Simulation summary

Within r²SCAN, interstitial hydrogen in amorphous SnO₂ (remark: a learned potential made the glass; the activation energy is too high, to judge by measurements on In-Ga-Zn oxides) is found to have a σ(E_m) for long-range migration from the deepest site, over samples, q = +1 of 0.16 eV. Within HSE06 (relaxed in HSE06), oxygen vacancy in amorphous Ga–Zn–O (Ga:Zn = 1:5) (remark: a learned potential made the glass; not checked against measurements) is found to have a σ(E_m) for long-range migration from the deepest site, over samples, q = +2 of 0.12 eV. Within HSE, low-density a-InGaZnO₄ containing one V_O, ρ = 4.75 g cm⁻³ (remark: a learned potential made the glass; not checked against measurements) is found to have a σ(E_m) for long-range migration from the deepest site, over samples, q = +2 of 0.16 eV. Within HSE, hydrogen interstitial defect in a-In-W-O, In/W = 5/1 (remark: a learned potential made the glass; the activation energy is too high, to judge by measurements on In-Ga-Zn oxides) is found to have a σ(E_m) for long-range migration from the deepest site, over samples, q = +1 of 0.23 eV. Within HISS, hydrogen interstitial defect in a-In-Sn-O, In/Sn = 5/1 (remark: a learned potential made the glass; the activation energy is too high, to judge by measurements on In-Ga-Zn oxides) is found to have a σ(E_m) for long-range migration from the deepest site, over samples, q = +1 of 0.10 eV.